PBEsol gives a neutral N monovacancy (next to 2 Ga, 1 Sc and 1 Y) in monoclinic ScGaYAlN4 (space group No. 6) (calculated in a cell of 32 atoms) (remark: doubtful: the moment doesn't fit the electron count, so bands are partly filled on this k-mesh) a total magnetic moment per cell of 0.638 μ_B and a largest on-site spin moment of 0.034 μ_B.
MS2 gives a neutral Ta vacancy in Ta2NbAl9 (space group C2/m) (24-atom cell) a density of states within about 0.4 eV of the Fermi energy of 0.205 states/eV per atom.
Experimentally, bulk PbSe (halite, Fm-3m) has a band gap of 0.27 eV. HSE06 gives a (110) slab of clausthalite (lead monoselenide) (4.4 Å thick film) a computed VBM–CBM gap of 2.2 eV.
PET-OMat-S (machine-learned potential) gives a neutral Te-on-Ge antisite defect in alpha-germanium(II) telluride (supercell of 32 atoms, under germanium-rich conditions) an E_form of 1.0 eV.
PBEsol predicts that trigonal Ti2VFe3 (space group No. 164) (remark: doubtful) has a density of states within about 0.4 eV of the Fermi energy of 0.788 states/eV per atom and a spin polarisation near the Fermi level of 29.28 %.
LDA gives a two-dimensional (2D) nanosheet of HgTiO2Cl2 (remark: doubtful) an ionization energy of 7.9 eV.
PBE gives a (001) slab of tetragonal Sc2AlN3 (space group No. 139) (19.5 Å thick film) (remark: doubtful: so small a gap may close between the k-points) a computed VBM–CBM gap of 0.1 eV.
LDA predicts that a neutral W vacancy in WB (space group C2/c) (32-atom cell, B-rich) has an E_form of 0.9 eV.